Computed values

According to SevenNet-l3i5 (machine-learned potential), monoclinic Sc3SbO3 (C2/m, No. 12) has a lowest ω_opt(Γ) (< 0 if imaginary) of 38.82 1/cm.
At the SCAN level, cubic PbSe (Pm-3m, No. 221) (remark: doubtful) shows a density of states within about 0.2 eV of the Fermi energy of 0.391 states/eV per atom.
According to rVV10, tetragonal AlCoIrMn (P4/nmm, No. 129) has a net magnetization of 1.05 Bohr magnetons per atom.
At the vdW-DF-cx level, tetragonal CSe2 (P4_2/mnm, No. 136) shows a hole effective mass (harmonic mean over directions) of 1.585 m0.
According to PBEsol, KLaSn2O6 (P4/mmm) (-2.4% uniaxial strain along [100]) has an elastic strain energy of 6.838 meV/atom and a uniaxial stress (tension positive) of -6.753 GPa.
At the r²SCAN level, NiAs-type ScTe (remark: doubtful) shows a Fermi-surface average of vF of 2.987 10⁵ m/s.
According to r²SCAN, AgCo3CuAl3 (P4mm) has an average volume per atom of 13.1 Å^3/atom.
According to GAM, triclinic Nb2VCr2N5 (P1, No. 1) (P1-ordered) has a net magnetization of 0.69 Bohr magnetons per atom.
At the PBEsol level, orthorhombic ZnHg2Te3 (Immm, No. 71) shows a lowest ω_opt(Γ) (< 0 if imaginary) of 21.62 1/cm.
At the LDA level, tetragonal Cu2Pt5Zr (I4/mmm, No. 139) shows a formation energy of -0.61 eV atom⁻¹.
According to TASK, trigonal Hg4PbS5 (P3m1, No. 156) has a calculated min. direct gap of 0.381 eV.
According to r²SCAN, CoSb2O6 (P-31m) has a compression modulus of 147 GPa.